{"compound": "SrP", "space_group": "No. 189", "method": "the Bethe-Salpeter equation for an X-ray absorption spectrum (on r²SCAN's bands)", "remark": "at one of P's 2 sites", "cross-section at the first peak of the P K edge by the Bethe-Salpeter equation [Mb]": 0.21}
{"compound": "Ba2GeP2", "space_group": "P21/c", "method": "the Bethe-Salpeter equation for an X-ray absorption spectrum (on r²SCAN's bands)", "remark": "at one of P's 2 sites", "cross-section at the first peak of the P K edge by the Bethe-Salpeter equation [Mb]": 0.19}
{"compound": "Pb2P2Se6", "space_group": "P21/c", "method": "the Bethe-Salpeter equation for an X-ray absorption spectrum (on r²SCAN's bands)", "cross-section at the first peak of the P K edge by the Bethe-Salpeter equation [Mb]": 0.73}
{"compound": "BeCdSi2P4", "space_group": "I-4", "method": "the Bethe-Salpeter equation for an X-ray absorption spectrum (on r²SCAN's bands)", "cross-section at the first peak of the P K edge by the Bethe-Salpeter equation [Mb]": 0.24}
{"compound": "CsNa2P", "space_group": "No. 59", "method": "the Bethe-Salpeter equation for an X-ray absorption spectrum (on r²SCAN's bands)", "cross-section at the first peak of the P K edge by the Bethe-Salpeter equation [Mb]": 0.22}
{"compound": "BaSn(PO4)2", "space_group": "C2/m", "method": "the Bethe-Salpeter equation for an X-ray absorption spectrum (on r²SCAN's bands)", "cross-section at the first peak of the P K edge by the Bethe-Salpeter equation [Mb]": 0.71}
{"compound": "CsP3O8", "space_group": "No. 2", "system": "element: P", "method": "the Bethe-Salpeter equation for an X-ray absorption spectrum (on r²SCAN's bands)", "remark": "at one of P's 3 sites", "cross-section at the first peak of the P K edge by the Bethe-Salpeter equation [Mb]": 0.95}
{"compound": "K3Cu3P2", "space_group": "No. 166", "method": "the Bethe-Salpeter equation for an X-ray absorption spectrum (on r²SCAN's bands)", "cross-section at the first peak of the P K edge by the Bethe-Salpeter equation [Mb]": 0.23}